Computed values

According to r2SCAN meta-GGA, a (100)-oriented Ga<sub>3</sub>N<sub>2</sub>P surface (C2) (5.1 Å thick film) has a surface formation energy of 1.15 J m⁻².

At the r2SCAN meta-GGA level, neutral Se<sub>S</sub> (site 3 of 5) in CdZn<sub>5</sub>S<sub>5</sub>Se (Cm) (36 atoms per supercell, pure elements as reference) shows a formation energy E<sub>f</sub> of 0.29 eV.

At the DFT (PBEsol) level, a (001)-oriented surface of michenerite (PdBiTe) (13.3 Å thick film) shows a surface formation energy of 0.55 J m⁻².

According to HSE06 hybrid DFT, Cd<sub>Al</sub> (next to 6 Ni) in ZrNiCuAl (P-3m1) (site fraction 1/8) has an electronic density of states near the Fermi level (within about 0.4 eV) of 0.431 states/eV per atom.

According to DFT (PBEsol), AgCuAu<sub>2</sub>Sn<sub>2</sub> (Immm) has a V/N of 18.7 Å3/atom.

At the HSE06 hybrid DFT level, Sn substituting for P in In3Al3PAs5 (P1) (1 in 4) (remark: doubtful: it includes the strain energy of another functional's geometry) shows a ΔE<sub>sub</sub> of 2.41 eV.

At the HISS level, a (110)-oriented Co<sub>3</sub>Al surface (Fm-3m) (5.9 Å thick film) (remark: doubtful) shows a work function of 4.42 eV.

According to DFT (PBEsol), Fr3HBrF (C2/m) has a CBM effective mass of 0.45 m0.

At the HSE06 hybrid DFT level, neutral In<sub>i</sub> in In<sub>3</sub>Ga<sub>4</sub>AlN<sub>8</sub> (R3m) (48-atom supercell) shows a theoretical widest gap in the density of states around E<sub>F</sub> of 0.610 eV and a theoretical energy gap between occupied and unoccupied states of 0.000 eV.

According to r2SCAN meta-GGA, LaY<sub>3</sub>Hf<sub>3</sub> (Amm2) has an electronic density of states near the Fermi level (within about 0.4 eV) of 1.344 states/eV per atom and a mixing enthalpy with respect to I4/mmm Y<sub>4</sub>Hf<sub>3</sub> and I4/mmm La<sub>4</sub>Hf<sub>3</sub> of 5.998 meV per atom.

At the DFT (PBEsol) level, Ga<sub>B</sub> in a sheet of BSe (site fraction 1/32) shows a ΔE<sub>sub</sub> of 0.31 eV.

According to HSE06 hybrid DFT, the (110) surface of Pd5Ag (P4/mmm) (11.7 Å film) (remark: doubtful: it includes the strain energy of another functional's geometry) has a surface formation energy of 1.36 J m⁻².

According to HSE06 hybrid DFT, a (10-10)-oriented PdPtSb<sub>2</sub> surface (P-3m1) (7.1 Å thick film) has an electronic density of states near the Fermi level (within about 0.2 eV) of 0.566 states/eV per atom.

At the DFT-LDA level, neutral Ge<sub>S</sub> (site 7 of 9) in Sn<sub>8</sub>Ge<sub>2</sub>S<sub>9</sub>Se (P1) (40-atom supercell) shows a theoretical energy gap between occupied and unoccupied states of 0.000 eV.

According to DFT (PBEsol), NbPdGa (I4mm) has a bulk modulus B of 187 GPa.

According to r2SCAN meta-GGA, a (010)-oriented KHO surface (P2<sub>1</sub>/c) (5.9 Å thick film) has a distance between the top and bottom atomic planes of the slab of 5.471 Å and a minimum atomic pair distance r<sub>min</sub> of 0.962 Å.

At the PET-OMat-S+D3(BJ) (machine-learned potential) level, the (110) surface of LiGaSi (F-43m) (10.3 Å film) shows a surface formation energy of 1.22 J m⁻².

At the DFT-LDA level, Se<sub>Ti</sub> in ramsdellite-type TiO<sub>2</sub> (site fraction 1/8) shows a theoretical widest gap in the density of states around E<sub>F</sub> of 1.904 eV and a theoretical energy gap between occupied and unoccupied states of 1.904 eV. In experiments on undoped TiO2 (phase not stated), the band gap is 3.0 eV (bulk).

At the HSE12s level, YMn2PN(100) (Cmcm, no. 63) (5.4 Å slab) shows a theoretical energy band gap of 0.00 eV.

At the r2SCAN+SOC level, a neutral H interstitial in Ba2SrAg (R3m) (28-atom cell, from the pure elements) (remark: doubtful: it includes the strain energy of another functional's geometry) shows a formation energy E<sub>f</sub> of -1.00 eV.

At the DFT-LDA level, KBiSSe (R3m) (remark: doubtful: it includes the strain energy of another functional's geometry) shows a heat of formation of -0.85 eV/atom.

According to SevenNet-l3i5 (machine-learned potential), V<sub>8</sub>Ir (I4/mmm) (remark: without LO-TO splitting) has a highest optical phonon frequency at Γ of 268 cm-1.

According to MACE-MPA-0 (machine-learned potential), AgBSe<sub>2</sub> (I-42d) (remark: doubtful: the cell is unstable against strain in DFT) has an arithmetic mean of the Voigt and Reuss shear moduli of 18.33 GPa, an E<sub>VRH</sub> of 50.67 GPa, a c<sub>11</sub> of 103.5 GPa, a c<sub>12</sub> of 71.27 GPa, a c<sub>13</sub> of 61.65 GPa and a c<sub>33</sub> of 72.57 GPa.

At the HSE06 hybrid DFT level, a (110)-oriented Au<sub>8</sub>Ge surface (I4/mmm) (12.3 Å thick film) shows an electronic density of states near the Fermi level (within about 0.2 eV) of 0.223 states/eV per atom.